First-principles data

According to PBE, hafnium incorporated on the niobium sublattice (HfNb) (3-fold site) in Nb4AlC3 MAX phase (4.17% Hf substitution) has a lattice parameter a of 3.148 Å, a length of lattice vector c of 24.35 Å, a doped-site bond distance d_avg, averaged over the 3 nearest neighbours of 2.228 Å and a relative change in mean atomic volume of 0.425 %.
At the PBE level, ScRuP in P-62m, hexagonal shows a lattice parameter a of 6.556 Å and a length of lattice vector c of 3.630 Å.
At the PBEsol level, bismuth incorporated on the germanium sublattice (BiGe) in ordered Ge0.2Si0.8 in C2/m, monoclinic (substituted fraction x = 1/6) shows a lattice parameter a of 6.759 Å, a b lattice parameter of 3.895 Å, a length of lattice vector c of 16.03 Å, a doped-site bond distance d_avg, averaged over the 4 nearest neighbours of 2.644 Å and a relative change in mean atomic volume of 1.913 %.
According to PBEsol, Zr2GeSiO8 in I-4, tetragonal has a lattice parameter a of 4.808 Å and a length of lattice vector c of 10.49 Å.
According to PBE, TiWCo6 in P4/mmm, tetragonal has a lattice parameter a of 5.058 Å and a length of lattice vector c of 3.586 Å.
At the PBE level, Zr substituting for Ti (site 2 of 2) in Ti2Si3C5 in P3m1 (1 in 6) shows a lattice parameter a of 3.201 Å, a length of lattice vector c of 13.29 Å, a doped-site bond distance d_avg, averaged over the 4 nearest neighbours of 2.133 Å and a relative change in mean atomic volume of 1.712 %.
According to PBE, ordered Al1.5Ga0.5O3 in R3, rhombohedral has a lattice parameter a of 4.872 Å and a length of lattice vector c of 13.24 Å.
At the r2SCAN+D3(BJ) level, gallium incorporated on the cadmium sublattice (GaCd) in Cd2ZnCl6 in P-3m1, trigonal (12.5% Ga substitution) shows a lattice parameter a of 3.717 Å, a length of lattice vector c of 17.52 Å, a doped-site bond distance d_avg, averaged over the 6 nearest neighbours of 2.591 Å and a relative change in mean atomic volume of -0.367 %.
At the LDA level, tin incorporated on the aluminum sublattice (SnAl) (next to 1 Ga and 3 Se) in a sheet of Al2InGaTeSe3 (substituted fraction x = 1/8) shows a lattice parameter a of 3.874 Å, a b lattice parameter of 6.664 Å, an out-of-plane distance between the outermost atoms of 5.164 Å, a doped-site bond distance d_avg, averaged over the 4 nearest neighbours of 2.677 Å and a ΔA_atom/A_atom of 1.258 %.
At the rev-vdW-DF2 level, GeBi2Se2Te2 in R3m, rhombohedral shows a lattice parameter a of 4.222 Å, a length of lattice vector c of 40.39 Å, a crystal density of 7.221 g cm⁻³, an avg. NN distance rNN of 2.952 Å and an average layer-to-layer distance of 13.46 Å.
At the PBEsol level, germanium incorporated on the silicon sublattice (GeSi) in Li15Si4 in I-43d, cubic (substituted fraction x = 1/8) shows a lattice parameter a of 10.60 Å, a doped-site bond distance d_avg, averaged over the 12 nearest neighbours of 2.762 Å and a relative change in mean atomic volume of 0.283 %.
According to r²SCAN, Rb substituting for K (14-fold site) in K3NaCr2O8 in P-3m1 (1 in 6) has a lattice parameter a of 5.844 Å, a length of lattice vector c of 7.545 Å, a d_avg (doped site to nearest atom) of 2.693 Å and a relative change in mean atomic volume of 1.536 %.
At the PBEsol level, ordered Ga0.2Al0.8Sb in Cm, monoclinic shows a lattice parameter a of 7.539 Å, a b lattice parameter of 21.77 Å and a length of lattice vector c of 4.353 Å.
At the PBE level, In2CTe in R3m, rhombohedral shows a lattice parameter a of 4.013 Å, a length of lattice vector c of 22.11 Å, a crystal density of 5.967 g cm⁻³, an avg. NN distance rNN of 2.395 Å and a separation of the closest pair of atoms of 2.201 Å.
According to PBE+D3(BJ), germanium incorporated on the gallium sublattice (GeGa) (site 1 of 4) in Ga4Te2SeS in P3m1, trigonal (substituted fraction x = 1/16) has a lattice parameter a of 3.907 Å, a length of lattice vector c of 16.01 Å, a doped-site bond distance d_avg, averaged over the 4 nearest neighbours of 2.618 Å and a relative change in mean atomic volume of 0.134 %.
According to r²SCAN, Al substituting for Cd (next to 4 Se) in Cd4Se3Te in Pmm2 (6.25% Al) has a lattice parameter a of 4.426 Å, a b lattice parameter of 8.821 Å, a length of lattice vector c of 6.191 Å, a doped-site bond distance d_avg, averaged over the 4 nearest neighbours of 2.441 Å and a relative change in mean atomic volume of -0.579 %.
At the PBEsol level, ordered W0.5Mo0.5 in Cmmm, orthorhombic shows a lattice parameter a of 3.139 Å, a b lattice parameter of 4.445 Å, a length of lattice vector c of 4.447 Å, a crystal density of 14.97 g cm⁻³, an avg. NN distance rNN of 2.721 Å and a separation of the closest pair of atoms of 2.721 Å.
At the PBE+D3(BJ) level, sulfur incorporated on the selenium sublattice (SSe) (site 2 of 2) in 3R-GaSe (substituted fraction x = 1/14) shows a lattice parameter a of 3.759 Å, a length of lattice vector c of 23.72 Å, a doped-site bond distance d_avg, averaged over the 3 nearest neighbours of 2.362 Å and a relative change in mean atomic volume of -0.854 %.
According to PBE, mercury incorporated on the potassium sublattice (HgK) in K2TaNbO6 in Fm-3m, cubic (substituted fraction x = 1/6) has a lattice parameter a of 8.060 Å, a doped-site bond distance d_avg, averaged over the 12 nearest neighbours of 2.872 Å and a relative change in mean atomic volume of 0.193 %.
At the PBE level, Mg substituting for Na in NaLuO2 in I41/amd (1 in 8) shows a lattice parameter a of 4.530 Å, a length of lattice vector c of 10.14 Å, a doped-site bond distance d_avg, averaged over the 4 nearest neighbours of 2.108 Å and a relative change in mean atomic volume of 0.758 %.
At the rVV10 level, selenium incorporated on the chlorine sublattice (SeCl) in MnCl2 in C2/m, monoclinic (substituted fraction x = 1/24) shows a lattice parameter a of 6.388 Å, a b lattice parameter of 3.677 Å, a length of lattice vector c of 6.199 Å, a doped-site bond distance d_avg, averaged over the 3 nearest neighbours of 2.506 Å and a relative change in mean atomic volume of -0.126 %.
At the PBE level, germanium incorporated on the aluminum sublattice (GeAl) (site 3 of 4) in ordered AlP0.75As0.25 in R3m, rhombohedral (substituted fraction x = 1/16) shows a lattice parameter a of 3.939 Å, a length of lattice vector c of 38.48 Å, a doped-site bond distance d_avg, averaged over the 4 nearest neighbours of 2.438 Å and a relative change in mean atomic volume of 0.193 %.
According to r²SCAN, Sn2Ge2C in Cm, monoclinic has a lattice parameter a of 12.95 Å, a b lattice parameter of 3.912 Å, a length of lattice vector c of 9.850 Å and a lattice parameter β (conventional cell) of 118.9 degrees.
At the PBE level, a free-standing 2D crystal of MoS2 shows a lattice parameter a of 3.183 Å, an avg. NN distance rNN of 2.413 Å, an out-of-plane distance between the outermost atoms of 3.127 Å and a mean Mo–neighbor distance (6 nearest neighbors) of 2.413 Å.